r2SCAN meta-GGA run on a-In–Ga–Zn–O with cation ratio In:Ga:Zn = 4:1:1, In atom (neighbours O at 2.06, 2.18, 2.20, 2.20 and 2.55 Å; H at 1.87 Å; nearest metal In at 3.14 Å; 1.87 Å from the defect) at an O vacancy holding two H (charge 0; as two H on metals; the missing O was bonded to 4 In; nearest metals In at 2.1 Å, In at 2.2 Å, In at 2.3 Å, In at 2.4 Å and Ga at 3.2 Å) (remark: such values missed their lab check, which had only other elements; a learned potential made the glass) finished: ¹¹⁵In quadrupole coupling C_Q (eQV_zz/h) = 237 MHz, asymmetry parameter of the nuclear quadrupole interaction = 0.41
LAK on r²SCAN geometries run on amorphous oxide of In and Zn in the atomic ratio 5:1, In atom (bonded to 5 O; to 6 O without the defect; 3.52 Å from the defect) at an O vacancy holding one H (charge -1; as H on metal; the missing O was bonded to 3 In; nearest metals In at 1.9 Å, In at 2.0 Å, In at 3.4 Å, In at 3.5 Å and Zn at 3.5 Å) (remark: such values missed their lab check, which had only other elements; a learned potential made the glass; it may ionize in a larger cell; metals trap two of the electrons, and in HSE06 such forms are almost never as stable as charge +1) finished: ¹¹⁵In quadrupole coupling C_Q (eQV_zz/h) = -266 MHz
LAK on r²SCAN geometries run on a-In–Ga–Zn–O with cation ratio In:Ga:Zn = 3:1:1, In atom (bonded to 6 O at 2.08 to 2.32 Å) (the highest in coupling of 3 such), non-defective cell, melt-quench realization 5 (remark: such values missed their lab check, which had only other elements; a learned potential made the glass) finished: ¹¹⁵In quadrupole coupling C_Q (eQV_zz/h) = 149 MHz
HSE06 on r²SCAN geometries run on a-In–Ga–Zn–O with cation ratio In:Ga:Zn = 10:1:1, In atom (with a share of the trapped electrons; neighbours O at 2.08, 2.09 and 2.24 Å; nearest metal In at 2.92 Å; 1.36 Å from the defect) at an O vacancy (charge 0; the missing O was bonded to 4 In; nearest metals In at 1.4 Å, In at 2.1 Å, In at 2.2 Å, In at 2.5 Å and In at 3.8 Å) (remark: such values missed their lab check, which had only other elements; a learned potential made the glass; it may ionize in a larger cell) finished: ¹¹⁵In quadrupole coupling C_Q (eQV_zz/h) = 293 MHz, asymmetry parameter of the nuclear quadrupole interaction = 0.49